DFT results

* La1 Pd4 Pt1 [Cmmm]: optB88-vdW (remark: doubtful: it includes the strain energy of another functional's geometry) formation energy from the elements -0.65 eV/atom